First-principles data

Compound  Case  Method  Remark  Result
delta-Ni5Ga3  with the a axis shorter than b  TASK  not checked against measurements  Sharvin conductance per unit area through the (111) plane 0.586 ×10¹⁵ S/m²; orientation-averaged ballistic conductance per unit area 0.583 ×10¹⁵ S/m²
bare cubic TaN(100), distorted  C atom (in CF2; bonded to 2 F, and to Ta of the surface) of reacted CF4 (split into CF2 (on Ta) and 2 × F (on Ta)), coverage 0.65 per nm²  PBEsol ΔSCF on r2SCAN+rVV10 geometries  its lab check passed, but had no case like this; the thin slab distorts; the surface is metastable, as it has a lower form; the slab is probably too thin, so it may be 0.4 eV off; other products may be lower  BE(C 1s) relative to the Fermi edge with single-line experimental calibration 286.28 eV
NO on Rh(111)  -  detailed balance with unit sticking on optB88-vdW//rev-vdW-DF2  the same calculation in rev-vdW-DF2 missed its lab check on binding energies  base-10 logarithm of the desorption rate constant in s⁻¹ at 200 °C -10.3; base-10 logarithm of the desorption rate constant in s⁻¹ at 300 °C -5.6; base-10 logarithm of the desorption rate constant in s⁻¹ at 400 °C -2.3
HfO2:(Ca,Mo) in the polar Pca2₁ phase, on 6.25% and 6.25% of cation sites respectively  stress-free, one quasi-random Hf28Ca2Mo2O64 cell, uniform polarization reversal through the tetragonal structure  HSE06 on r2SCAN+rVV10 geometries  -  calculated E_gap (at the transition state) 3.44 eV
rutile cell of 8 TiO2 formula units with 2 Ti replaced with Y and 1 O atom removed  lowest arrangement found, (110) film clamped to the lattice of RuO2, space group Cm, the ideal rutile cell's axes a ≤ b, single domain at 0 K and fixed strain  GGA-PBEsol  the same calculation in r2SCAN+rVV10 missed its lab check; the rutile cell is partly reconstructed; for one orientation of the dopants; the cell is polar, so this may be a frozen ferroelectric's response; undoped rutile TiO2 comes out much too soft  orientationally averaged static dielectric constant 32.5; static k value in the film thickness direction 12.8; static dielectric constant along a 22.1; static dielectric constant along b 29.4; static dielectric tensor component εcc 45.9
c-Si  N interstitial defect adjacent to Sb on a lattice site, charge 0, atom: N with 3 Si at 1.71 to 1.79 Å, part of the defect  r2SCAN ΔSCF  such values missed their lab check; one k-point can split like atoms by about 0.3 eV  N 1s core-level binding energy shift relative to substitutional N on the Si site in charge state -1 -0.56 eV; initial-state N 1s binding-energy shift with respect to the N_Si defect with charge -1 -0.78 eV; final-state relaxation contribution to the N 1s BE shift (reference: N on the Si sublattice at charge -1) 0.22 eV
α-Al2O3  O self-interstitial, charge +2, spin 1, about C1 symmetry, nucleus: O with 4 Al at 1.91 to 2.18 Å and 1 O at 2.11 Å, 2.11 Å from the atom with the most spin  PBEsol on HSE06 geometries  a lower, rearranged state exists; the ground state is unsure  isotropic part of the ¹⁷O hyperfine tensor -14.1 MHz; anisotropic part b of the ¹⁷O hyperfine interaction (A∥ = a_iso + 2b) -36.1 MHz; eQV_zz/h at the ¹⁷O nucleus -5.40 MHz; integrated spin magnetization in the atom's Voronoi volume 0.446 electrons
Ru(CO)3 + HCl → RuHCl(CO)3 (gas phase, oxidative addition)  -  r2SCAN-D4//ωB97X-D3(BJ)  the same calculation in ωB97M-V missed its lab check on transition metals' reaction enthalpies  enthalpy of reaction at 298 K -206.9 kJ mol⁻¹
COOH* → CO2* + H* on the Si-terminated tetragonal WSi2(112) surface  -  RPBE//rev-vdW-DF2  not checked against measurements  ΔE of reaction with adsorbates at infinite separation -0.85 eV
gaseous C2N2  name: cyanogen  CCSD(T)//ωB97X-D3(BJ)  -  ionization energy without geometry relaxation 13.67 eV; adiabatic IE 13.36 eV; AEA 0.26 eV
adsorbed RuH2(PF3)4 + adsorbed H → adsorbed RuH(PF3)4 + adsorbed H2 on Ru/Si-terminated CsCl-type RuSi(110)  -  harmonic transition-state theory on rev-vdW-DF2  this method missed its lab check on barriers; only an estimate, as no saddle converged  log10 of the forward rate coefficient in s⁻¹ per surface site at 200 °C, for unit coverages of the reactants 9.1; log10 of the forward rate coefficient in s⁻¹ per surface site at 300 °C, for unit coverages of the reactants 9.7; log10 of the forward rate coefficient in s⁻¹ per surface site at 400 °C, for unit coverages of the reactants 10.2; log10 of the reverse rate coefficient in s⁻¹ per surface site at 300 °C, for unit coverages of the reacting species 10.0
SiO2(101) surface (α-cristobalite) bearing 4.9 OH/nm² as single silanols  reaction O-SiMe2(NMe2)* + H2O → O-SiMe2(OH)* + HNMe2 (co-reactant's ligand exchange; following O-H* + SiMe2(NMe2)2 → O-SiMe2(NMe2)* + HNMe2; the grafted Si is bonded to one O of the surface), 1.63 nm² cell  r2SCAN+rVV10  -  ΔE_ZPE of the intrinsic activation barrier (adsorbed state → TS) 0.01 eV; ZPE correction to the transition state energy, referenced to the separated reactants 0.12 eV; ZPE correction to the adsorption energy of the unreacted adsorbed state 0.11 eV; zero-point vibrational contribution to the energy of reaction, from isolated reactants to isolated products 0.17 eV
ZrCp2 adsorbed on Si-terminated ZrSi2(021) (axes c < a < b)  -  rev-vdW-DF2  this method missed its lab check  formation energy w.r.t. Zr(s) + CH4(g) + H2(g) 7.98 eV
chlorinated m-HfO2(-111) with 9.2 Cl/nm²  reaction Hf* + 4 Cl* → Hf vacancy + HfCl4(g) at a top Hf atom (originally bonded to 4 O and 3 Cl), 1.31 nm² cell  ωB97M-V//r2SCAN+rVV10  not checked against measurements; includes the strain of a crowded layer; may include a rearrangement of the surface  desorption energy of the etching product 1.77 eV
a-InGaZnO4 at a low density of 5.24 g/cm³  O atom (bonded to 2 In and 1 Ga; 3.49 Å from the defect) at interstitial H (charge -1; as H on metal; nearest metals Zn at 1.7 Å, Zn at 1.8 Å, Ga at 3.3 Å, In at 3.5 Å and In at 3.6 Å)  HSE06 on r2SCAN geometries  such values missed their lab check; a learned potential made the glass; usually not the lowest form at this charge; includes a lasting rearrangement of the glass  NQCC C_Q for ¹⁷O 5.56 MHz
CH3C(CH3)C(CH3)CH3* → CH3C(CH2)C(CH3)CH3* + H* on Ru(0001)  -  harmonic transition-state theory on RPBE//rev-vdW-DF2  the reactant is unbound in this method, so this means little  200 °C forward rate constant, log10(k/s⁻¹) 9.7; 300 °C forward rate constant, log10(k/s⁻¹) 10.1; 400 °C forward rate constant, log10(k/s⁻¹) 10.5